Computed values

According to r2SCAN+rVV10, Zr on the Mo site (Zr_Mo) in rhombohedral molybdenum disulfide (remark: the spin is unsure) has a no. of unpaired electrons for defect charge -1 of 1, a no. of unpaired electrons for defect charge -2 of 0.0 and a Zr site-projected magnetic moment inside the PAW augmentation sphere, defect charge -1 of 0.07 μ_B.